Simulation summary

Q: What does HISS give for a regular Si-Si bond with added N near the interface of Si4O5N2 on Si(001) (0.1 Å into the amorphous Si4O5N2 from interface 2) (remark: one site in one model; a lower state of another sort isn't counted; not checked against measurements)?
A: The ΔE_rxn for passivation (ref. molecular N2, E_F at Si midgap, neg. = exothermic) is -0.92 eV and the ΔE_rxn for passivation (NH3 in, 3/2 H2 out, E_F at Si midgap, neg. = exothermic) is 0.31 eV.

Q: What does hybrid DFT (HSE06) give for defect complex of an oxygen vacancy and an added nitrogen atom near the a-SiO2/a-InGaZnO4 heterointerface (model 2) (1.2 Å deep in a-InGaZnO4, measured from interface 1) (remark: one site in one model; the defect moves or rebonds away from this site; a nearby site is lower; a lower state of another sort isn't counted; a lower structure may be missing; includes a wider rearrangement of the stack; an unsure charge correction; not checked against measurements)?
A: The DFT reaction energy of passivation against N2 molecules, E_F at mid-gap in amorphous InGaZnO4 (negative values exothermic) is 1.10 eV and the passivation reaction energy with NH3 as source and 3/2 H2 as by-product, E_F at mid-gap of amorphous InGaZnO4 (negative if exothermic) is 2.22 eV.

Q: What does hybrid DFT (HSE06) give for the N-decorated V_O near the interface of La-doped HfO2/SiO2 on Si(001) (0.2 Å into amorphous HfO2 from interface 2, the first SiO2/HfO2 interface) (remark: one site in one model; includes a wider rearrangement of the stack; a lower structure may be missing; not checked against measurements)?
A: The ΔE_rxn for passivation (ref. molecular N2, E_F at Si midgap, neg. = exothermic) is 0.92 eV and the ΔE_rxn for passivation (NH3 in, 3/2 H2 out, E_F at Si midgap, neg. = exothermic) is 2.04 eV.

Task: estimate the HISS result for an O vacancy with added N near the interface of amorphous Al2O3 on amorphous InGaZnO4 (0.2 Å into the amorphous InGaZnO4 from interface 1) (remark: one site in one model; a lower structure may be missing; the defect moves or rebonds away from this site; includes a wider rearrangement of the stack; its depth differs with its charge; not checked against measurements).
Answer: DFT reaction energy of passivation against N2 molecules, E_F at mid-gap in amorphous InGaZnO4 (negative values exothermic) -0.77 eV and passivation reaction energy with NH3 as source and 3/2 H2 as by-product, E_F at mid-gap of amorphous InGaZnO4 (negative if exothermic) 0.45 eV